DFT results

1. thermal ALD of Mo on Mo(110) from Mo(PhEt)2, then NH3, doses: 10 Pa for 2 s then 100 Pa for 10 s, with 5 s purges, PhEt: ethylbenzene: a mean-field microkinetic model on r²SCAN+rVV10//rev-vdW-DF2 (worse than guessing on published processes) (remark: this model missed its lab check; the model has no sink for the precursor's carbon, so any that stays limits growth; no growth of Mo, with solid C favoured; that may be false, as this functional puts deposition too far uphill) net Mo growth per cycle (200 °C) 0.00 atoms/nm², net Mo growth per cycle (300 °C) 0.00 atoms/nm², net Mo growth per cycle (400 °C) 0.00 atoms/nm²